With HISS, we obtain for the magnesium–vacancy complex (Mg(Hf)–V(O)) in HfZrO4 (hafnium zirconium oxide) (Pc) (at an O site coordinated by 2 Hf and 2 Zr (mean distance 2.19 Å), magnetic moment 1 μB in charge state -1 and 0 μB in charge state -2, metastable configuration in charge state -1) (remark: such barriers missed their lab check, and real ones can be far lower) an electron capture barrier E_b (classical, CCD, initial charge state q = -1) of 0.08 eV and a Marcus barrier for electron capture in charge state -1 of 0.06 eV.

Calculations on the boron–vacancy complex (B(Si)–V(N)) in beta-Si3N4 (N site with 3 Si ligands, mean bond length 1.73 Å, net spin moment 1 μB when the charge is +1 and 0 μB when it is 0) with HISS (remark: one charge is never the lowest (negative U); from an extrapolated curve; such barriers missed their lab check, and real ones can be far lower) yield an electron capture barrier E_b (classical, CCD, initial charge state q = +1) of 2.17 eV.